| compound | space group | theory | result |
|---|---|---|---|
| Al6Ag5Y3 | Immm | r2SCAN meta-GGA | 11 component of the elastic stiffness tensor in Voigt notation 167 GPa; 12 component of the elastic stiffness tensor in Voigt notation 76.1 GPa; 13 component of the elastic stiffness tensor in Voigt notation 44.5 GPa; 22 component of the elastic stiffness tensor in Voigt notation 119 GPa; 23 component of the elastic stiffness tensor in Voigt notation 65.3 GPa; 33 component of the elastic stiffness tensor in Voigt notation 157 GPa |
| C12H10Br2CdN4S4 | P2_12_12 | r2SCAN+rVV10 | convex hull distance ΔE_hull 238 meV/atom; atomization energy per atom 4.66 eV atom⁻¹; ρ 2.29 g/cm3 |